Calculated properties

formula & case & method & remark & activation energy (E$_a$) relative to the adsorbed reactant state [eV] \\
\hline
the reaction Rh(hfac)(CO)2* → Rh(CO)2* + hfac* on Rh(111) precovered with 4.5 C2H5 per nm² & 1.57 nm² cell, hfac: hexafluoroacetylacetonate & RPBE//rev-vdW-DF2 & the reactant is unbound in this method, so this means little & 3.19 \\
decomposition of surface-bound Ir(CH$_2$CHCH$_2$)$_2$ to surface-bound Ir(CH$_2$CHCH$_2$)(CH$_2$CHCH) and hydrogen adatom on Ir(100) & - & rev-vdW-DF2 & this method missed its lab check & 0.35 \\
loss of one Cl atom from adsorbed RuCl₄ to the Ru(0001) surface, leaving RuCl₃* and Cl*, at a chlorine precoverage of 5.9 atoms per nm² & surface cell area 1.02 nm² & rev-vdW-DF2 & this method missed its lab check on clean surfaces' barriers; an adsorbed state may be short-lived; the barrier may be too high, as the path starts above the reactants' lowest state; only an estimate, as no saddle converged & 0.51 \\
Mo((CH$_3$)$_3$CN)2Cl$_2$* → Mo(CH$_3$C(CH$_2$)(CH$_3$)N)((CH$_3$)$_3$CN)Cl$_2$* + H* on Mo(110) with 6.8 Cl nm⁻² preadsorbed & periodic surface cell of 1.75 square nanometres & r2SCAN+rVV10//rev-vdW-DF2 & the same calculation in rev-vdW-DF2 missed its lab check on clean surfaces' barriers; a ligand has nearly left the adsorbed molecule & 0.84 \\